DFT results

CaAu$_2$O$_4$ (space group I4$_1$/a) by r2SCAN → density 9.09 g/cm³, energy above competing phases -215 meV/atom, cohesive energy 4.14 eV/atom
Ba2Ca3Mg (space group P63/mmc) by r2SCAN → density 2.43 g/cm³, cohesive energy 2.00 eV/atom
Sc$_5$Ru$_3$ (space group P6$_3$/mcm) by r2SCAN → density 5.82 g/cm³, cohesive energy 5.33 eV/atom, states at Fermi level 0.67 per eV per atom
Ca$_{12}$Ni$_2$Zn$_3$ (space group I4/mmm) by r2SCAN → density 2.56 g/cm³, cohesive energy 2.34 eV/atom, states at Fermi level 0.97 per eV per atom
stibivanite-2M (VSb$_2$O$_5$) by r²SCAN+U → density 5.08 g/cm³, energy above competing phases 40 meV/atom; vs lab value: density = 5.12 g/cm³ (stibivanite)
TbZrNiSb$_4$ (space group Pmm2) by r2SCAN → density 7.99 g/cm³, energy above competing phases 43 meV/atom, states at Fermi level 0.38 per eV per atom
UO$_2$(OH)$_2$·H$_2$O (space group Ima2) by r²SCAN+rVV10 → density 5.22 g/cm³, energy above competing phases 27 meV/atom, cohesive energy 4.87 eV/atom; vs lab value: UO3(H2O)2 (schoepite): density = 4.83 g/cm³
IrTaTe$_4$ (space group C2/m) by HSE06+D3 → density 10.02 g/cm³
Sc3SeBr7 (space group P3m1) by r²SCAN+rVV10 → density 4.07 g/cm³, energy above competing phases 19 meV/atom, cohesive energy 4.28 eV/atom
Na$_2$(ClO$_4$)$_2$·H$_2$O (space group C2/c) by r²SCAN+rVV10 → density 2.44 g/cm³, energy above competing phases 59 meV/atom, cohesive energy 3.11 eV/atom
Cu$_2$B$_3$PS$_4$ (space group I$\bar{4}$m2) by PBE → density 3.82 g/cm³, energy above competing phases 85 meV/atom, cohesive energy 4.43 eV/atom
LiFe(AsO$_4$)Cl (space group P2$_1$/m) by r²SCAN+U → density 3.65 g/cm³, energy above competing phases 15 meV/atom
HfIrB (space group P2$_1$3), non-spin-polarized by PBE → density 14.46 g/cm³, cohesive energy 7.41 eV/atom, states at Fermi level 0.44 per eV per atom
UMn$_2$Si$_2$ (space group I4/mmm) by r2SCAN → density 8.07 g/cm³, energy above competing phases -78 meV/atom, cohesive energy 4.73 eV/atom, states at Fermi level 0.38 per eV per atom
Fe2TaIn (space group Fm-3m) by PBEsol → density 12.24 g/cm³, states at Fermi level 0.15 per eV per atom
NdMnRhGe$_2$ (space group I$\bar{4}$m2) by r2SCAN → density 8.12 g/cm³, states at Fermi level 0.373 per eV per atom